Simulation summary

RbPbSbBr6 (P312) by PET-MAD-S 1.6 (machine-learned potential) -> volume 41 Å³/atom
ZrNb3 (Fm-3m) by vdW-DF-cx -> DOS near EF (about ±0.2 eV) 1.675 states/eV per atom, average Fermi velocity 4.488 10⁵ m/s
MgMoN2 (P63/mmc), +2.4% biaxial strain in the (11-20) plane by HSE03 -> calculated direct band gap 2.097 eV
Mg2CdZnO4 (R3m), +1% uniaxial deformation along [0001] by DFT-PBEsol -> calculated energy gap 1.4 eV